Calculated properties

HSE06+D3(BJ)//r2SCAN+rVV10 gives Cu 2-mer on clean Ge(100) reconstructed p(2×2) with buckled dimers (lowest-energy isomer identified, without surface reaction) (remark: the same calculation in r2SCAN+rVV10 missed its lab check; an atom lies within the surface; the lowest form lies wholly beneath the top layer) an average adatom–adatom binding energy per atom of the cluster, isolated-adatom reference (positive = attractive) of 0.15 eV and an E<sub>detach</sub> (one atom to an isolated adatom) of 0.30 eV.